the reactant complex of the gas-phase insertion RhCl3 + SiF2 → Rh(SiClF2)Cl2, singlet by ωB97X-D3(BJ) => additional inter-reactant Rh–F bond distance 2.17 Å, order of the additional rhodium-fluorine bond between the two reacting species from Mayer analysis 0.23, Hirshfeld partial charge summed over the first reactant's atoms 0.07 e